Calculated properties

* cubic OsAl in Pm-3m, 0.2 at.% excess Os: PBEsol + dilute-defect thermodynamics (remark: the same calculation in r2SCAN missed its lab check on diffusion in compounds; a lower path may exist) Arrhenius activation energy of Os antisite-vacancy pair diffusion at 300 °C, including defect formation and migration 3.76 eV, effective diffusion activation energy at 300 °C, divacancy mechanism, including formation and migration terms 6.01 eV, effective activation energy for diffusion via the Al interstitial at 300 °C (formation + migration) 6.79 eV